Simulation summary

α-cesium tin bromide by PBEsol+D3 → volume 37 Å³/atom
cubic ZrO2 (Fm-3m) by DFT-PBE → mean electron mass 0.82 m_e